Ta4N3 (space group I4/mmm), Ru migration by the vacancy mechanism, an ordered alloy, on Ta's site, paired with a vacancy of Ta; PBEsol on r2SCAN geometries (remark: not checked against measurements); solute–vacancy binding enthalpy at 0 K (positive when the pair is bound) -0.11 eV
amorphous-phase InGaZnO4, O atom (bonded to 4 In; to 3 In without the defect; 3.19 Å from the defect) at interstitial H (charge -1; as a hydroxyl; nearest metals Ga at 2.4 Å, In at 2.5 Å, In at 2.7 Å, In at 2.9 Å and In at 3.1 Å); HSE06 on r2SCAN geometries (remark: such values missed their lab check; a learned potential made the glass; metals trap two of the electrons, and in HSE06 such forms are almost never as stable as charge +1; includes a lasting rearrangement of the glass); C_Q(¹⁷O) 3.98 MHz
Ca5Pt3 (space group I4/mcm); r²SCAN; unit-cell parameter a 11.415 Å; cell parameter along the c axis 5.948 Å
isolated neutral Na–Mn diatomic system, lowest-energy electronic solution found; scalar-relativistic r2SCAN; highest occupied orbital eigenvalue εH at 2.8 Å -3.01 eV
amorphous SiO2 on amorphous InGaZnO4, Si atom (bonded to 4 O at 1.60 to 1.67 Å; 4.3 Å from the defect's centre; 1.1 Å into the amorphous SiO2 from the interface) at an O vacancy with added N (charge +3; spin moment 2 μB; 0.2 Å into the amorphous InGaZnO4 from the interface) in a stack; HSE06 (remark: one small model of the interface; includes a wider rearrangement of the stack; atoms move off their sites); ground-state Si partial charge from intrinsic atomic orbitals 1.78 e
zinc-blende SiGe, mercury replacing silicon, alloy with ordered site occupancy, spin-only moment 1 μ_B at charge state -1, 0 μ_B at charge state -2; HSE06; ΔQ (-1/-2) 2.06 amu^½ Å; maximum atomic displacement between charge states -1 and -2 0.09 Å
amorphous In-Ga oxide (In:Ga = 3:1), Ga atom (bonded to 4 O at 1.81 to 1.89 Å) (the higher in coupling of 2 such), defect-free, quenched sample 1; r2SCAN with semicore states (remark: such values missed their lab check; a learned potential made the glass); C_Q (e²qQ/h) of ⁷¹Ga 21.2 MHz
iridium (space group Fm-3m, #225), migration of the sulfur interstitial, p(S2) = 1 bar, dilute-solution approximation, compound formation neglected; PBEsol + harmonic transition-state theory on rescaled r2SCAN geometries and vibrations (remark: not checked against measurements; the small cell strains the interstitial, raising its energy; the small cell strains the saddle, raising its energy); log10 permeability in atoms/(m·s) at 100 °C -67.2; log10 permeability in atoms/(m·s) at 400 °C -29.6; log10 permeability in atoms/(m·s) at 800 °C -12.1
Σ11 (113)[1-10] symmetric tilt grain boundary in CsCl-type RuAl; r²SCAN (remark: not checked against measurements); interfacial work of separation 3.83 J m-2
bare amorphous HfO2, recoil ejection of O from the surface, single trajectory, topmost O bonded to 2 Hf atoms of the slab and given 10.46 eV of kinetic energy along the outward normal, 1.19 nm² supercell, T = 0 K; r2SCAN molecular dynamics (remark: a learned potential made the glass); O rise (t = 63.8 fs) 3.52 Å
SiHI3(ads) → SiHI2(ads) + I(ads) on CoSi(100) with mixed Co/Si termination; harmonic transition-state theory on r2SCAN+rVV10//rev-vdW-DF2 (remark: the same calculation in rev-vdW-DF2 missed its lab check on barriers; an adsorbate has partly split; the barrier may be too low, as DFT didn't follow the whole path; it probably has a faster way to split; the slab's lower magnetic state isn't used); log10 of the rate constant of the forward reaction in s⁻¹ at 200 °C 9.6; log10 of the rate constant of the forward reaction in s⁻¹ at 300 °C 10.1; log10 of the rate constant of the forward reaction in s⁻¹ at 400 °C 10.4
SiOCH, modeled as methylated amorphous SiO2 with 2.8 Si-CH3 and 1.4 OH per nm², reaction O-H* + SiH(NMe2)3 → O-Si(NMe2)3* + H2 (SiH(NMe2)3 = tris(dimethylamino)silane), lateral cell area: 1.45 nm²; rev-vdW-DF2//r2SCAN+rVV10 (remark: r2SCAN+rVV10 missed its lab check on barriers; one patch of a glass that a learned potential made; the slab may have a lower form); surface reaction barrier starting from the adsorbed state 1.76 eV; TS energy relative to separated reactants 0.95 eV
reaction Al(CH3)3F* + TiF3* → Al(CH3)2F* + Ti(CH3)F3* on the Al-terminated Al3Ti(110) surface; r2SCAN+rVV10//rev-vdW-DF2 (remark: this method puts whole depositions too far uphill; may include the slab's own magnetism); reaction energy E_rxn, non-interacting separate adsorbates -1.09 eV
oxygen vacancy in amorphous Ga–Zn–O (Ga:Zn = 2:1), 168-atom cell, configuration 6; HSE06 + transition-state theory with r2SCAN prefactors (remark: a learned potential made the glass; not checked against measurements); Ea from an Arrhenius fit of the defect diffusivity over 100–400 °C, charge state +2 1.12 eV; base-10 logarithm of the diffusivity prefactor D0 in cm²/s in the +2 charge state, 100–400 °C -1.6
isolated neutral Tc–Ir diatomic system, pair energy minus the sum of the isolated-atom energies, lowest state found; scalar-relativistic MP2 (remark: not checked against measurements; lacks spin-orbit coupling, which matters here); V(r = 1.1 Å) 142.8 eV; V(r = 1.2 Å) 85.00 eV; V(r = 1.3 Å) 49.08 eV; V(r = 1.4 Å) 26.87 eV; V(r = 2 Å) -4.246 eV
fluorine interstitial (F_i) in a-In-Ga-Zn-O with In:Ga:Zn = 1:1:4, charge -1, as a fluoride ion, with F bonded to Zn at 2.24 Å, In at 2.28 Å, In at 2.32 Å, In at 2.59 Å; r²SCAN (remark: a learned potential made the glass); largest harmonic vibrational wavenumber with only the defect atoms free to move 333 cm-1; net Bader charge of that fluorine atom -0.81 e
non-crystalline Ga-Zn oxide of metal composition Ga:Zn = 5:1, Ga atom (bonded to 4 O; 2.97 Å from the defect) at interstitial H (charge -1; as a hydroxyl; nearest metals Ga at 2.3 Å, Zn at 2.8 Å, Ga at 3.0 Å, Ga at 3.1 Å and Ga at 3.1 Å); LAK on r2SCAN geometries (remark: such values missed their lab check; a learned potential made the glass; metals trap two of the electrons, and in HSE06 such forms are almost never as stable as charge +1; the sign means little, as η is near 1); C_Q (e²qQ/h) of ⁷¹Ga -16.9 MHz
polar Pca2₁ phase of Hf0.5Zr0.5O2 with 6.25 cat.% Er and compensating vacancies on 1.56% of O sites, (001) layer strained biaxially by 0%, random alloy modelled by a single Hf15Zr15Er2O63 SQS, no domain walls, long axis as 1 and polarization direction as 3, fluorite taken as the nonpolar reference; r2SCAN+rVV10; e33^clamped-ion 0.60 C/m²; piezoelectric tensor component e33, internal-displacement contribution -2.00 C/m²; clamped-ion C33 430 GPa
Si(001)-(2×1):H with one Sb atom in the nearest like top-layer position not directly bonded to the reaction site, which is itself not part of the H coverage, reaction Cl* + H* → HCl(g) (recombinative desorption) at the two atoms of one dimer (Si-Cl and Si-H), hydrogen-free antimony atom, 2.36 nm² lateral cell; transition-state theory on HSE06-D3(BJ)//r2SCAN+rVV10 (remark: r2SCAN+rVV10 missed its lab check on barriers; the products lie above the transition state; the saddle may be that of another motion); decadic logarithm of the kinetic constant for passing over the barrier, k in s⁻¹, at 400 °C -5.6; decadic logarithm of the kinetic constant for passing over the barrier, k in s⁻¹, at 600 °C -0.9; decadic logarithm of the kinetic constant for passing over the barrier, k in s⁻¹, at 800 °C 2.1; decadic logarithm of the kinetic constant for passing over the barrier, k in s⁻¹, at 1000 °C 4.1
bare Ru(0001), ordered monolayer of the sulfonic acid C12H26O3S (R-SO3H → RSO3* + ½ H2, R = dodecyl), 3.17 molecules per nm², 1 per cell; optB88-vdW on rev-vdW-DF2 geometries (remark: not checked against measurements; noisy by about 0.05 eV); work function of the bare surface 5.32 eV
aqueous etching reaction in which HF acts with ethanoic acid to split the Si–N bond of SiF3-N(SiH3)2 (a model cluster for Si3N4), with 3 extra water molecules treated explicitly, 1 mol L⁻¹ preassembled etchant, via an associative pathway; PBE0-D3(BJ)/SMD//B3LYP-D4 (remark: this method missed its lab check); relative free energy ΔG of the adduct INT3 at 25 °C with the separated reactants as reference -19.6 kJ/mol; G(INT4, adduct) − G(separated reactants) at 25 °C -9.6 kJ/mol; free energy of TS5 (Si-N bond breaking) at 25 °C with respect to the separated reactants -0.9 kJ/mol; Gibbs free energy change from the separated reactants to the product complex at 25 °C -28.2 kJ/mol
charge-compensated Lu-doped tetragonal ZrO2 (P42/nmc) with Lu on 6.25% of cation sites and vacancies on 1.56% of O sites, stress-free, Zr30Lu2O63 SQS supercell, one configuration; r²SCAN (remark: not checked against measurements); mean electronic dielectric constant 5.01
amorphous In-Zn oxide (In:Zn = 1:5), O atom (bonded to 1 In and 3 Zn; 3.61 Å from the defect) at an O vacancy holding two H (charge +2; as one H on metal and a hydroxyl; the missing O was bonded to 1 In and 3 Zn; nearest metals Zn at 1.9 Å, Zn at 2.2 Å, In at 2.3 Å, Zn at 2.8 Å and Zn at 3.1 Å); r²SCAN (remark: not checked against measurements; a learned potential made the glass; without the cell's charged background, about 0.2 eV higher per unit of positive charge; with the core hole its sign may differ); initial-state O 1s core-level binding energy shift relative to the O average in the defect-free film 0.13 eV; initial-state ΔBE(O 1s) vs. the same atom without the defect 0.00 eV
Σ5 (310)[001] symmetric tilt GB in CsCl-type NiAl with Ru on Ni sites, solute coverage of 1.29 nm⁻²; PBEsol + Landauer transport (remark: the same calculation in r2SCAN missed its lab check on pure metals' clean boundaries; may not be converged); impurity-induced excess boundary resistance (resistance × area) 0.023 fΩ m²; RA product 0.579 fΩ m²; average reflection probability R 36.8 %; Landauer conductance per unit area 0.6360 ×10¹⁵ S/m²